DFT results

Calculations on La2AlIn3Te6 (Cm) with HSE06 (remark: doubtful: it includes the strain energy of another functional's geometry) yield an energy of mixing ΔE_mix (reference states: LaInTe2 and AlInTe2, both in space group R3m) of 58.66 meV/atom.